First-principles data

Compound & Symmetry & Case & Functional & Result \\
\hline
HfWO4 & #65 & (010) surface plane, 10.4 Å film & DFT-PBEsol & mean distance to the closest neighbouring atom 1.984 Å; extent of the slab's atomic coordinates along the surface normal 9.486 Å; minimum nearest-neighbour distance 1.907 Å \\
IrPtSi2 & #31 & (100) surface plane, 7.1 Å film & DFT (LDA) & mean distance to the closest neighbouring atom 2.339 Å; extent of the slab's atomic coordinates along the surface normal 5.239 Å; minimum nearest-neighbour distance 2.301 Å \\
Ta2WMo2 & Fmmm & (010) surface, 6.9 Å film & DFT-r2SCAN & mean distance to the closest neighbouring atom 2.721 Å; extent of the slab's atomic coordinates along the surface normal 4.661 Å; minimum nearest-neighbour distance 2.677 Å \\
PbSnO2 & #99 & two-dimensional crystal, 1 layer & rev-vdW-DF2 & mean distance to the closest neighbouring atom 2.276 Å; thickness between the outermost atoms 2.408 Å; lattice parameter a 3.895 Å \\
B2 NiAl & Pm-3m & (110) surface, 10.2 Å film & DFT-PBE & mean distance to the closest neighbouring atom 2.468 Å; extent of the slab's atomic coordinates along the surface normal 8.347 Å; minimum nearest-neighbour distance 2.422 Å \\
ordered Sc0.25Al0.75N & #156 & (11-20) surface plane, 4.8 Å film & DFT-r2SCAN & mean distance to the closest neighbouring atom 1.856 Å; extent of the slab's atomic coordinates along the surface normal 3.567 Å; minimum nearest-neighbour distance 1.796 Å \\
LaScTe3 & #156 & two-dimensional crystal, 1 layer & PBE+D3(BJ) & mean distance to the closest neighbouring atom 2.877 Å; thickness between the outermost atoms 7.425 Å; lattice parameter a 4.551 Å \\
WRe & - & slab model of the (010) surface, about 9 Å thick ({110} on the underlying cubic axes), with Mn for the outermost Re & DFT-PBE & mean distance to the closest neighbouring atom 2.636 Å; thickness between the outermost atoms 6.530 Å; substituent–host nearest-neighbor distance in the film 2.698 Å \\
InGa2AlSb4 & R3m & (11-20) surface, 4.4 Å film & DFT-r2SCAN & mean distance to the closest neighbouring atom 2.635 Å; extent of the slab's atomic coordinates along the surface normal 3.109 Å; minimum nearest-neighbour distance 2.600 Å \\
Sc2BiSbSe4Te2 & Cm & sheet, 2 layers & PBE+D3(BJ) & mean distance to the closest neighbouring atom 2.797 Å; thickness between the outermost atoms 16.45 Å; mean interlayer distance 9.710 Å \\
NaLi2Sc3N3Cl3 & #8 & (010) surface plane, 10.0 Å film & DFT-PBEsol & mean distance to the closest neighbouring atom 2.169 Å; extent of the slab's atomic coordinates along the surface normal 9.236 Å; minimum nearest-neighbour distance 1.926 Å \\
Au & - & slab model of the (111) surface, about 12 Å thick, with Cu for the outermost Au & DFT (LDA) & mean distance to the closest neighbouring atom 2.636 Å; thickness between the outermost atoms 8.644 Å; substituent–host nearest-neighbor distance in the film 2.578 Å \\
ordered W0.8Mo0.2 & #69 & (010) surface plane, 4.5 Å film & DFT-PBE & mean distance to the closest neighbouring atom 2.597 Å; extent of the slab's atomic coordinates along the surface normal 2.105 Å; minimum nearest-neighbour distance 2.541 Å \\
ordered Si2.5Ge1.5C & #119 & (100) surface plane, 3.6 Å film & DFT-PBEsol & mean distance to the closest neighbouring atom 2.135 Å; extent of the slab's atomic coordinates along the surface normal 4.443 Å; minimum nearest-neighbour distance 1.806 Å \\
VMoAs2 & P-3m1 & (10-10) surface, 5.7 Å film & DFT-PBE & mean distance to the closest neighbouring atom 2.542 Å; extent of the slab's atomic coordinates along the surface normal 4.827 Å; minimum nearest-neighbour distance 2.530 Å \\
Hf3SeS5 & - & sheet & DFT-PBEsol & mean distance to the closest neighbouring atom 2.539 Å; thickness between the outermost atoms 3.059 Å; lattice parameter a 6.250 Å; average distance between Se and its 3 nearest neighbours 2.661 Å; average distance between S and its 3 nearest neighbours 2.525 Å \\